HSE06 (partly with r2SCAN force constants) + T-matrix and Boltzmann transport run on B1 magnesia, substitutional Pd impurity at the Mg site (PdMg), charge q = 0, 2S = 2, n_def = 1×10²⁰ cm⁻³ (remark: the same calculation in r2SCAN missed its lab check; leaves out scattering by the defect's spin or reorientation) finished: lattice contribution to thermal conductivity at 300 K including boundary scattering with L_b = 20 nm = 17.2 W/mK, lattice contribution to thermal conductivity at 300 K including boundary scattering with L_b = 100 nm = 26.1 W/mK, lattice contribution to thermal conductivity at 300 K including boundary scattering with L_b = 1000 nm = 34.1 W/mK
DD-r2SCAN run on α-Al2O3 [R-3c], interstitial Pt, net spin 1 μB at charge +3 and 0 μB at charge +2 (remark: the same atoms are lower as another defect; a lower electronic state was found; such barriers missed their lab check, and real ones can be far lower) finished: hole capture barrier E_b (classical, CCD, initial charge state q = +2) = 0.89 eV, Marcus barrier for hole capture in charge state +2 = 0.64 eV
RPBE//rev-vdW-DF2 run on the reaction (CH3)3CNH2* → CH3C(CH2)(CH3)NH2* + H* on Rh(111) precovered with 3.0 CH2CHCH2 per nm², 1.01 nm² cell finished: ΔE_a,app (covered − clean), with gas-phase reference states = 1.80 eV
binary-encounter-Bethe (BEB) theory on Hartree-Fock orbitals with an ωB97M-V threshold run on gaseous SeH(OiPr), name: hydrido(isopropoxo)selenium (remark: this method missed its lab check) finished: maximum total EI cross section = 13.5 Å²
B3LYP-D4/C-PCM run on Ga-O bond scission in Ga(OH)2(H2O)-OSi(OH)3 (Ga silicate cluster model) by H2O2 in water without O-O bond cleavage, plus 3 explicit H2O, etchant conc. 1 M, route beginning with attachment of the incoming group to the metal (remark: this method missed its lab check; the metal has fewer neighbors than in many solids, so may react far more easily than its film; the metal may hold too few waters; ωB97M-V's barriers on metals are below measured ones; forms with a further bridge, which can be much lower, were left out) finished: ΔG at 25 °C from the lower to the upper of the two points defining the ωB97M-V barrier = 56.2 kJ/mol
DFT (r2SCAN) run on O vacancy decorated with 2 F atoms in the interfacial region of SiO2 on the polar faces of GaN, interface 2, GaN (000-1) (N face)/amorphous SiO2, d = 1.4 Å into the SiO2 (remark: one site in one model; shallow levels aren't counted) finished: q (E_VBM ≤ E_F ≤ E_CBM, GaN) = 0.00 e
DFT (r2SCAN) run on N diffusion along the coincidence interface of Ru(0001) with Ta-terminated WC-type TaN(0001), 16:13 coincidence cell, rotation angle 13.9°, TaN strained by 2.2% and 2.2% (remark: this method missed its lab check; an idealized interface) finished: activation energy for migration of interstitial N along [2-1-10] = 2.47 eV, activation energy for migration of interstitial N along [01-10] = 2.47 eV
LAK on r2SCAN geometries run on amorphous In-Ga mixed oxide with a molar In-to-Ga ratio of 1:5, Ga atom (bonded to 4 O at 1.81 to 1.86 Å) (the higher in coupling of 2 such), sample 8, generated by quenching, no defect introduced (remark: such values missed their lab check; a learned potential made the glass) finished: gallium-71 quadrupolar coupling C_Q = 22.3 MHz
rev-vdW-DF2 run on Si-terminated PtSi(011) surface with one Si atom at 3.1 Å depth replaced by Zr, axes chosen so that b < a < c finished: Zr height above the topmost atoms of the clean surface = -2.62 Å, distance of Zr from the ideal lattice position = 0.52 Å, minimum Zr–Pt interatomic distance = 2.58 Å, minimum Zr–Si interatomic distance = 3.03 Å, Bader charge on Zr = 1.76 e, maximum displacement of the host atoms = 0.71 Å
DFT-LDA run on ZrSSe (Se-Zr-S from the bottom) on ZrS2 bilayer midway between AbC AbC and AbC BcA stacking, anion positions in capital letters, lowest plane first, strained to remove the lattice mismatch (remark: not checked against measurements) finished: ΔE relative to AbC AbC stacking = 37.88 meV per unit cell, interlayer spacing d (between the facing atomic planes) = 2.971 Å, potential step ΔV (upper minus lower vacuum) = 88.5 mV
PBEsol on r2SCAN+rVV10 geometries run on (111)-oriented polar orthorhombic HfO2 (space group Pca2_1) between short-circuited (0001)-oriented ruthenium electrodes, 6 cation planes thick, hcp Ru strained to fit the film, abrupt single-domain model, polarization counted from cubic fluorite, with 1/2 O added for each outermost cation at its top interface, polarized toward the top interface (remark: not checked against measurements) finished: top-interface CBO shift from the stoichiometric-interface value = 0.44 eV
harmonic transition-state theory on rev-vdW-DF2 run on dissociation of adsorbed CH3CH2CH2C into CH3CH2CHC* and H* on Al-terminated Ni2Al3(10-11) (remark: this method missed its lab check on barriers) finished: log₁₀ of the forward rate constant k_f (s⁻¹) at 200 °C = 3.0, log₁₀ of the forward rate constant k_f (s⁻¹) at 300 °C = 4.8, log₁₀ of the forward rate constant k_f (s⁻¹) at 400 °C = 6.0, 300 °C reverse rate constant per site at unit coverages, log10(k/s⁻¹) = 6.0
optB86b-vdW on r2SCAN geometries run on ZrSi2 (zirconium disilicide) [Cmcm, No. 63], vacancy-assisted Zn migration, Si-site substitution with a V_Si partner, c < a < b setting (remark: not checked against measurements; activation energies built on it missed their lab check) finished: E_m along [001] = 1.26 eV, upper limit of the migration energy within the (010) plane = 1.35 eV, upper limit on the migration energy for diffusion in all three dimensions = 1.77 eV, maximum saddle-point energy of the dopant-moving jumps, with the lowest dopant–vacancy pair as zero = 1.26 eV
LAK on r2SCAN geometries run on amorphous multicomponent oxide with In, Ga and Zn cations in a mole ratio of 3:1:1, In atom (bonded to 6 O; 2.60 Å from the defect) at interstitial H (charge -1; as a hydroxyl; nearest metals Ga at 2.4 Å, Zn at 2.5 Å, In at 2.6 Å, In at 2.8 Å and In at 2.9 Å) (remark: such values missed their lab check, which had only other elements; a learned potential made the glass; it may ionize in a larger cell; metals trap two of the electrons, and in HSE06 such forms are almost never as stable as charge +1; includes a lasting rearrangement of the glass) finished: ¹¹⁵In nuclear quadrupole coupling constant (C_Q) = -247 MHz
r2SCAN on HSE06 geometries run on w-aluminum nitride, N–B defect pair (N_i–B_Al), charge +1, spin 1, about Cs symmetry, nucleus: Al with 4 N at 1.84 to 1.89 Å, 2.66 Å from the atom with the most spin, mean of 2 alike (remark: the ground state is unsure; the isotropic part lacks core polarization) finished: ²⁷Al isotropic hyperfine coupling constant = 26.9 MHz, axial part b of the aluminum-27 hyperfine interaction (A∥ = A_iso + 2b) = 4.23 MHz
rev-vdW-DF2 run on clean h-La2O3(0001) surface, ordered monolayer of the sulfonic acid C4H10O3S (R-SO3H → RSO3* + H*, R = butyl, H* on a surface anion), molecules packed at 3.74 per nm², 2 to a cell (remark: not checked against measurements; includes a rearrangement of the surface) finished: reaction energy per molecule relative to the uncoated surface and gas-phase molecules (negative = favorable) = -2.83 eV, energy change per unit area on reaction of the gas with the uncoated surface (negative if energy is released) = -10.6 eV/nm²
PBEsol on r2SCAN geometries run on Ca atom inserted into amorphous La2Si2O7, averaged over the lowest-energy site in each cell (remark: not checked against measurements; a learned potential made the glass; a charge between them is left out, as it didn't stay on the guest) finished: (2+/0) CTL above the VBM = 3.59 eV
DFT (r2SCAN) run on B-tantalum(V) oxide [C2/c, No. 15], N interstitial (N_i) (remark: the spin is unsure; a lower state may be missing) finished: unpaired electron number in the q = +5 state = 0.0
ωB97X-D3(BJ) run on gas-phase adduct of RhCl(PF3)2 with H2O2 preceding protonolysis to Rh(OOH)(PF3)2 and HCl, singlet spin state finished: Rh-Cl internuclear distance for the bond broken in going from reactants to products = 2.33 Å, Rh-Cl Mayer bond order (bond broken by the reaction) = 0.70, H-O internuclear distance for the bond broken in going from reactants to products = 0.99 Å, H-O Mayer bond order (bond broken by the reaction) = 0.90, Rh–O distance (bond formed in the reaction) = 2.19 Å, Mayer bond order (MBO) of the Rh–O bond created during the reaction = 0.33
HSE06 ΔSCF on r2SCAN+rVV10 geometries run on β-Si3N4 (0001) facet functionalized with NH2 at 6.0/nm² and NH at 6.0/nm², N atom (in a molecule with no bond to the surface; bonded to C and W; one of 2 alike) of intact adsorbed W(NtBu)2(NMe2)2, adsorption density 0.67 nm⁻² (remark: its lab check passed, but had no case like this) finished: N 1s binding energy (referenced to the vacuum level of the adsorbate-free surface, calibrated to one measured line) = 401.41 eV, N 1s chemical shift referenced to the substrate's own N 1s line = 0.97 eV
DFT (r2SCAN) run on MoP (molybdenum phosphide) [P-6m2, No. 187], WC-type, uniaxial tension along [0001], other stress components relaxed (remark: past the first instability in r2SCAN) finished: Mo-P bond length (most elongated bond of this type) under a tensile strain of 32.5% = 2.691 Å, Mo-P bond length (most elongated bond of this type) under a tensile strain of 35% = 2.717 Å, Mo-P bond length (most elongated bond of this type) under a tensile strain of 37.5% = 2.742 Å, Mo-P bond length (most elongated bond of this type) under a tensile strain of 40% = 2.767 Å, Mo-P bond length (most elongated bond of this type) under a tensile strain of 42.5% = 2.794 Å
RPBE//rev-vdW-DF2 run on (CH3)2NNH2* → CH3N(CH2)NH2* + H* on Ru(0001) precovered with 5.9 CH3/nm², 1.02 nm² of surface per periodic cell finished: ΔE_a,app (covered − clean), with gas-phase reference states = 0.98 eV
hybrid DFT (HSE06) run on V_O with added F near the a-La2O3/a-SiO2 interface, at a depth of 3.1 Å in amorphous La2O3 from interface 1 (remark: one site in one model) finished: net spin magnetic moment in charge state +1 = 0.00 μ_B, length of the shortest bond formed by the F atom, with La, charge state +1 = 2.338 Å, IAO atomic charge of F for the defect in charge state +1 = -0.50 e
HISS run on C interstitial near the amorphous Al2O3/amorphous InGaZn4O7 interface, on the amorphous InGaZn4O7 side of interface 1 at 1.8 Å, 3 O neighbours in the +4 state and 1 O + 2 Zn in the 0 state (remark: one site in one model; one charge is only metastable; the glass itself may hold the carrier; not converged with the cell's size; its depth differs with its charge; the same calculation in HSE06 missed its lab check) finished: (+4/+3) charge transition level above the a-InGaZn4O7 VBM = 3.77 eV, (+2/0) charge transition level above the a-InGaZn4O7 VBM = 3.91 eV